1. tin-containing Σ = 3 (111)[1-10] symmetrical tilt (coherent twin) boundary in face-centred cubic Ir, 1.3 solutes per nm² of boundary: RPBE (remark: the same calculation in r2SCAN missed its lab check) strongest-binding-site segregation energy, relative to the most stable site in bulk Ir (negative if bound) -0.10 eV